r²SCAN run on Al3Sc [Pm-3m], free-standing 0.71 nm thick (111) film, 3 atomic layers, with 3.5 O atoms/nm² adsorbed in an ordered layer on the top face finished: O height above the topmost atom of the film = 0.81 Å, smallest O adatom–Al nearest-neighbour separation = 1.83 Å, smallest O adatom–Sc nearest-neighbour separation = 2.04 Å
r²SCAN run on nickel monosilicide (NiSi) [Pnma, no. 62], self-supporting film (orientation (001), thickness 0.84 nm), atomic layers: 12, termination: Si on Ni (both surfaces), as-cut outer layer spacing: 0.59 Å, adsorbate: O (ordered, top surface), coverage: 5.9 atoms/nm² finished: O height above the topmost atom of the film = 0.76 Å, smallest O adatom–Si nearest-neighbour separation = 1.60 Å
r²SCAN run on nickel monoaluminide (NiAl) [Pm-3m, no. 221], self-supporting film (orientation (111), thickness 1.07 nm), thickness 13 atomic layers, two Al-terminated surfaces, plus an ordered top-side O adlayer, areal density 7.1 at./nm² finished: O height above the topmost atom of the film = 0.32 Å, smallest O adatom–Ni nearest-neighbour separation = 1.99 Å, smallest O adatom–Al nearest-neighbour separation = 2.05 Å
r²SCAN run on ruthenium (Ru) [P63/mmc, no. 194], self-supporting film (orientation (0001), thickness 2.99 nm), 14 atomic layers thick, top surface covered by an ordered oxygen overlayer at 7.9 atoms nm⁻² finished: O height above the topmost atom of the film = 1.16 Å, smallest O adatom–Ru nearest-neighbour separation = 1.98 Å